Computed values

| compound | symmetry | method | smallest vertical quasi-particle gap at the G₀W₀ level with an r²SCAN reference [eV] | lowest direct bandgap relative to the fundamental bandgap (one-shot GW from r2SCAN) [eV] |
|---|---|---|---|---|
| RbTiO₂(OH) | Ama2, orthorhombic | G0W0 from r²SCAN | 6.39 | 0.00 |
| K₂AuSb | Cmcm, orthorhombic | G0W0 from r²SCAN | 2.01 | 0.14 |